Calculations on the (001) surface of Sc2CoCuSn2 (Pmc21) with r²SCAN+rVV10 yield a specific surface energy of 1.6 J/m^2.

With DFT-r2SCAN, we obtain for the (010) surface of Ag-Zn-Al compound Ag4Zn3Al2 (P-1, triclinic) a WF of 4.3 eV.

With DFT-r2SCAN, we obtain for CuAsO3 (R-3, rhombohedral) an E_form of -1.0 eV atom⁻¹.

With DFT-HSE06, we obtain for Cd4TeSeS2 (I-42m, tetragonal) a calculated smallest valence-to-conduction band separation at the same k-point of 1.56 eV.